DFT results

With r2SCAN shifted to the HSE06 gap, we obtain for YSbF<sub>8</sub> (space group P2<sub>1</sub>/m, No. 11) a refractive index in the long-wavelength limit of 1.49, an electronic contribution to the dielectric constant of 2.22, an optical constant n at 589 nm of 1.50, a long-wavelength birefringence of 0.030, a Δn at 589 nm of 0.031 and a V<sub>d</sub> of 82.
With r2SCAN+rVV10 shifted to the HSE06 gap, we obtain for AgCl<sub>2</sub>F<sub>2</sub> (space group P4/mbm, No. 127) a refractive index in the long-wavelength limit of 2.24, an electronic contribution to the dielectric constant of 5.03, an optical constant n at 589 nm of 2.94, a long-wavelength birefringence of 0.926, a Δn at 589 nm of 1.813 and an absorption threshold for vertical transitions at α = 1 μm⁻¹ of 2.40 eV.
With r2SCAN+rVV10 shifted to the HSE06 gap, we obtain for Na4NdSm3Se8 (space group R-3m) a refractive index in the long-wavelength limit of 2.40, an electronic contribution to the dielectric constant of 5.75, an optical constant n at 589 nm of 2.58, a long-wavelength birefringence of 0.138, a Δn at 589 nm of 0.190 and an absorption threshold for vertical transitions at α = 1 μm⁻¹ of 3.30 eV.
Calculations on Tl3Sr2BiO8 (space group R3m) with r2SCAN shifted to the HSE06 gap yield a refractive index in the long-wavelength limit of 2.21, an electronic contribution to the dielectric constant of 4.86, an optical constant n at 589 nm of 2.39, a long-wavelength birefringence of 0.046, a Δn at 589 nm of 0.033 and an absorption threshold for vertical transitions at α = 1 μm⁻¹ of 2.45 eV.
Calculations on RbLiPaS<sub>3</sub> (space group P2<sub>1</sub>/m, No. 11) with r2SCAN+rVV10 shifted to the HSE06 gap yield a refractive index in the long-wavelength limit of 2.07, an electronic contribution to the dielectric constant of 4.27, an optical constant n at 589 nm of 2.24, a long-wavelength birefringence of 0.170, a Δn at 589 nm of 0.322 and an absorption threshold for vertical transitions at α = 1 μm⁻¹ of 2.18 eV.
With r2SCAN+U shifted to the HSE06 gap, we obtain for Li<sub>5</sub>Fe<sub>3</sub>O<sub>2</sub>F<sub>10</sub> (space group P1, No. 1) a refractive index in the long-wavelength limit of 1.62, an electronic contribution to the dielectric constant of 2.64, an optical constant n at 589 nm of 1.66, a long-wavelength birefringence of 0.117, a Δn at 589 nm of 0.147 and a V<sub>d</sub> of 20.
With r2SCAN shifted to the HSE06 gap with spin–orbit coupling, we obtain for SrPbTe2 (space group P4/mmm) a refractive index in the long-wavelength limit of 3.90, an electronic contribution to the dielectric constant of 15.2, an optical constant n at 589 nm of 4.33, a long-wavelength birefringence of 0.244, a Δn at 589 nm of 0.010 and an absorption threshold for vertical transitions at α = 1 μm⁻¹ of 0.65 eV.
With r2SCAN+rVV10 shifted to the HSE06 gap, we obtain for Cs2NaBAs2 (space group C2/m) a refractive index in the long-wavelength limit of 2.29, an electronic contribution to the dielectric constant of 5.24, an optical constant n at 589 nm of 2.66, a long-wavelength birefringence of 0.369, a Δn at 589 nm of 0.701 and an absorption threshold for vertical transitions at α = 1 μm⁻¹ of 2.46 eV.